Computed values

Cu-doped CdTe (F-43m, 9.0×10²⁰ cm⁻³, 6.25% of Cd sites substituted), regular array of uncharged dopant atoms, r2SCAN+rVV10-optimized cell of the undoped host, spin-orbit effects omitted; r²SCAN (remark: not checked against measurements); mean energy of the Cu d level in the valence band (above the valence band edge): -0.49 eV; bottom of the Cu d level in the valence band (above the valence band edge): -0.72 eV; top of the Cu d level in the valence band (above the valence band edge): -0.27 eV; filling of the Cu d level in the valence band: 100 %; share on Cu of the Cu d level in the valence band: 34 %
a free-standing (0001) film of 7 cation layers cut from wurtzite (P63mc) ZnO, 2×2 cell, with 2 × (OH⁻ added on the positive face and H⁺ added on the negative face), doped with 1 Ga for Zn and 1 N for O per 36 Å² cell, dopants in the middle layers; LDA on r2SCAN+rVV10 geometries (remark: not checked against measurements); solution energy (taking up β-Ga2O3 and NH3 and giving off wurtzite ZnO and H2O): 1.375 eV per Ga
CoCl<sub>2</sub>* → CoCl* + Cl* on H-precovered Co/Si-terminated CoSi(100) (15.4 H/nm²), surface cell area 1.17 nm²; harmonic transition-state theory on RPBE//rev-vdW-DF2 (remark: the program warned about an electronic state; the barrier may be too high, as the path starts above the reactants' lowest state); log10 k<sub>b</sub> (s⁻¹ per site, unit coverages) at 300 °C: 8.2
the gas-phase protolysis IrF6 + PH3 → Ir(PH2)F5 + HF; ωB97X-D3(BJ); transition-state entropy at 298 K and 1 bar (relative to the separated reactants, quartet path, step 2 of 2): -91.1 J/(mol K); zero-point contribution to the transition-state enthalpy (relative to the separated reactants, quartet path, step 2 of 2): 1.1 kJ/mol
OH-terminated anatase TiO<sub>2</sub>(001) (4.7 terminal OH nm⁻²), surface Ti atom (bonded to 6 O; 1.4 Å below the adsorbate-free surface's top heavy atom; one of 2 alike) beside intact adsorbed butanal, adsorbed at an areal density of 0.78/nm²; HSE06 ΔSCF on r2SCAN+rVV10 geometries (remark: the real surface's full reconstruction is left out; its calibration, in a metal, may not carry over; at best metastable, as a reacted form is lower; a bond of the surface opens; less sure for a transition metal in a compound); Ti 2p3/2 BE (vs. E<sub>vac</sub> of the adsorbate-free surface, one-point calibration to experiment): 463.90 eV
the aqueous cleavage of the Si-N bond of SiF2-NH in the ring SiF2NH(SiH2NH) (a cluster model of silicon nitride) by HF with H3O⁺, 3 further explicit waters, etchant at 1 mol/L, its parts already together, associative path; r2SCAN-D4/SMD//B3LYP-D4 (remark: this method missed its lab check; the change with temperature is unreliable; rough, as its top isn't a saddle; ωB97M-V's Si-N barriers are far below those from measured etch rates); log10 of the Eyring rate constant per bond (s⁻¹) at 80 °C and 1 M preassociated etchant: 7.1
reaction NiCp(NO)* → Ni(NO)* + (Cp)* on Al/Ni-terminated NiAl(110) precovered with 22.4 Ni per nm², surface cell area 0.94 nm²; rev-vdW-DF2 (remark: this method missed its lab check on clean surfaces' barriers; the surface itself rearranges; the layer rearranges into a higher form than its reference, and a lower one may exist; only an estimate, as no saddle converged); transition-state energy referenced to the vapor-phase reactant: -3.11 eV
rutile tin(IV) oxide (P4<sub>2</sub>/mnm), Hg replacing Sn (Hg<sub>Sn</sub>), total spin moment of 2 μB in the 0 charge state and 1 μB in the -1 charge state; HSE06 + one-dimensional multiphonon theory (remark: from an extrapolated curve; depends on where the coupling is taken; such values missed their lab check badly, and real capture can be far faster); direct MPE electron capture cross section at 300 K (initial charge 0): 4.7e-16 cm²; direct MPE electron capture cross section at 150 K (initial charge 0): 4.7e-16 cm²; direct MPE electron capture cross section at 450 K (initial charge 0): 5.3e-16 cm²; direct multiphonon electron capture coefficient at 300 K for the defect in charge state 0: 1.1e-08 cm³/s; activation energy of the electron capture cross-section near 300 K, charge state 0: 0.01 eV